DFT results

rev-vdW-DF2 run on substitutional B at the Ni site 1.4 Å below the Al-terminated NiAl(100) surface, optimized geometry has B off its nominal site (remark: this method missed its lab check on pure metals) finished: segregation energy relative to the equivalent site 4.3 Å below the surface (negative if this site is favored) = -1.71 eV
PBEsol on rescaled r2SCAN geometries (VASP) run on gallium phosphide [F-43m], Li interstitial at the (111) coherent twin boundary, rotation twin, q = +1 (remark: not checked against measurements; a relaxation didn't converge; uncertain by about 0.005 eV from the potential step across the fault) finished: minimum segregation energy over sites in the planar fault, for the side of the polar fault on which the defect has the lower energy, negative if bound to the fault = -0.012 eV
r2SCAN+rVV10 on rescaled rev-vdW-DF2 geometries run on Zr in place of one Co atom 0.1 Å below the Co/Si-terminated CoSi(100) surface (remark: the same calculation in rev-vdW-DF2 missed its lab check on pure metals; the slab may have a lower magnetic state) finished: segregation energy relative to the equivalent site 4.3 Å below the surface (negative if this site is favored) = -3.26 eV
BEEF-vdW on rescaled rev-vdW-DF2 geometries run on substitutional Zr at the Ir site 0.8 Å below the Si-terminated IrSi(011) surface, b < a < c setting (remark: the same calculation in rev-vdW-DF2 missed its lab check on pure metals; reference state: a whole plane shifted sideways, so it may depend on the slab's size) finished: segregation energy relative to the equivalent site 3.5 Å below the surface (negative if this site is favored) = -0.07 eV
RPBE on r2SCAN geometries run on Os [P63/mmc], Pt on Os's site at the I2 stacking fault on (0001) (remark: not checked against measurements; the reference site may not be converged) finished: segregation energy at the site closest to the fault plane (negative = bound) = -0.451 eV
rev-vdW-DF2 run on Cu substituted for one N atom 2.1 Å below the TiN(100) surface (remark: this method missed its lab check on pure metals; reference state: run without spin, though it may be magnetic) finished: segregation energy relative to the equivalent site 4.3 Å below the surface (negative if this site is favored) = 0.06 eV
PBEsol on r2SCAN geometries run on zinc sulfide [F-43m], Mg_Zn at the ISF on the (111) plane, charge state 0 (remark: not checked against measurements) finished: segregation energy at the site closest to the fault plane (negative = bound) = -0.026 eV
RPBE on rescaled rev-vdW-DF2 geometries run on Zr_Ni substitutional defect 0.7 Å beneath the Ni-terminated (100) surface of δ-Ni2Si, b < a < c setting (remark: the same calculation in rev-vdW-DF2 missed its lab check on pure metals; reference state: a whole plane shifted sideways, so it may depend on the slab's size) finished: segregation energy relative to the equivalent site 3.8 Å below the surface (negative if this site is favored) = -0.57 eV
HSE06 on r2SCAN geometries (VASP) run on boron arsenide [F-43m], gallium on a boron site at a coherent twin boundary (CTB) on (111), rotation twin, q = 0 (remark: not checked against measurements) finished: segregation energy at the site closest to the fault plane (negative = bound) = -0.091 eV
HSE06 on r2SCAN geometries (VASP) run on AlN [F-43m], Bi on N's site at the intrinsic stacking fault on (111), charge 0 (remark: not checked against measurements) finished: segregation energy at the site closest to the fault plane (negative = bound) = 0.359 eV, segregation energy at the lowest-energy site near the fault (negative = bound) = -0.165 eV
BEEF-vdW on rescaled rev-vdW-DF2 geometries run on Si/Ti-terminated Ti5Si3(0001) with one Si atom 2.6 Å below the surface replaced by Ru (remark: the same calculation in rev-vdW-DF2 missed its lab check on pure metals; run without spin, though it may be magnetic; reference state: run without spin, though it may be magnetic) finished: segregation energy relative to the equivalent site 5.1 Å below the surface (negative if this site is favored) = -0.36 eV
PBEsol on r2SCAN geometries run on tungsten [Im-3m], tantalum on a tungsten site at a coherent twin boundary (CTB) on (112) (remark: not checked against measurements) finished: segregation energy at the site closest to the fault plane (negative = bound) = 0.022 eV
r2SCAN (VASP) run on gallium arsenide [F-43m], oxygen on an arsenic site at a coherent twin boundary (CTB) on (111), rotation twin, q = +1 (remark: not checked against measurements; uncertain by about 0.005 eV from the potential step across the fault) finished: dopant segregation energy at the site closest to the fault plane, taken from the side of the polar fault with the lower dopant energy, negative values meaning segregation is favored = -0.051 eV
HSE06 on r2SCAN geometries (VASP) run on silicon carbide [F-43m], O_C at the ISF on the (111) plane, charge state 0 (remark: not checked against measurements; the charge may not stay on the guest; a lower structure may be missing) finished: segregation energy at the site closest to the fault plane (negative = bound) = 0.550 eV, segregation energy at the lowest-energy site near the fault (negative = bound) = 0.177 eV
r2SCAN (VASP) run on gold [Fm-3m], tin on a gold site at a coherent twin boundary (CTB) on (111) (remark: not checked against measurements) finished: segregation energy at the site closest to the fault plane (negative = bound) = -0.047 eV
PBEsol on r2SCAN geometries run on niobium [Im-3m], Ru_Nb at the unstable stacking fault along the 1/2[1-11] slip path on (110) (remark: not checked against measurements) finished: segregation energy at the site closest to the fault plane (negative = bound) = 0.309 eV, segregation energy at the lowest-energy site near the fault (negative = bound) = 0.019 eV
RPBE on r2SCAN geometries run on zirconium [P63/mmc], substitutional Pt solute on the Zr site at the (0001) deformation fault (I2) (remark: not checked against measurements) finished: segregation energy at the site closest to the fault plane (negative = bound) = -0.005 eV, segregation energy at the lowest-energy site near the fault (negative = bound) = -0.181 eV
r2SCAN+rVV10 on rescaled rev-vdW-DF2 geometries run on substitutional As on the Ti site 1.0 Å below the Si-terminated C49-TiSi2(021) surface, a < c < b, As relaxes away from the substitutional site (remark: the same calculation in rev-vdW-DF2 missed its lab check on pure metals; the real surface would probably be partly covered by its own adatoms; reference state: metastable, as a structure with a displaced host atom lies lower) finished: segregation energy relative to the equivalent site 4.5 Å below the surface (negative if this site is favored) = -2.11 eV
RPBE on rescaled rev-vdW-DF2 geometries run on substitutional As at the Zr site 1.1 Å below the Si-terminated ZrSi2(021) surface, axes c < a < b, As relaxes off the site (remark: the same calculation in rev-vdW-DF2 missed its lab check on pure metals; metastable, as a structure with a displaced host atom lies lower; reference state: metastable, as a structure with a displaced host atom lies lower) finished: segregation energy relative to the equivalent site 4.6 Å below the surface (negative if this site is favored) = -0.86 eV
RPBE on r2SCAN geometries run on platinum [Fm-3m], Ta_Pt at the unstable stacking fault along the 1/6[11-2] slip path on (111) (remark: not checked against measurements) finished: segregation energy at the site closest to the fault plane (negative = bound) = -0.048 eV, segregation energy at the lowest-energy site near the fault (negative = bound) = -0.079 eV
rev-vdW-DF2 run on Mg on one N site 0.8 Å below the N-terminated ε-TaN(10-11) surface, optimized geometry has Mg off its nominal site (remark: this method missed its lab check on pure metals; reference state: metastable, as a structure with a displaced host atom lies over 1 eV lower) finished: segregation energy relative to the equivalent site 4.8 Å below the surface (negative if this site is favored) = -8.74 eV
r2SCAN run on Ru [Fm-3m], S on Ru's site at the coherent twin boundary on (111) (remark: not checked against measurements; the reference site may not be converged; a lower structure may be missing) finished: segregation energy at the site closest to the fault plane (negative = bound) = 0.267 eV, segregation energy at the lowest-energy site near the fault (negative = bound) = -0.069 eV